gaseous Te(tBu)Cl, name: (tert-butyl)chlorotellurium
functional: binary-encounter-Bethe (BEB) theory on G0W0 levels//ωB97X-D3(BJ)
remark: not checked against measurements
total electron-impact ionization cross section at 70 eV: 20.7 Å²
total electron-impact ionization cross section at 100 eV: 19.6 Å²
total electron-impact ionization cross section at 200 eV: 14.9 Å²
total electron-impact ionization cross section at 500 eV: 8.48 Å²
total electron-impact ionization cross section at 1000 eV: 5.07 Å²